Calculated properties

With PET-OMat-S (machine-learned potential), we obtain for HgCdSeTe (Pmm2) (remark: without LO-TO splitting) a top zone-centre optical mode of 156 cm-1.